Calculated properties

MoSi2 (C11b structure) with Si replaced by Al at the (112)[1-10] STGB, 1.22 solute atoms per nm² by RPBE (remark: not checked against measurements) => segregation energy from the same sort of site in bulk MoSi2 (negative if bound) (most stable site) -0.09 eV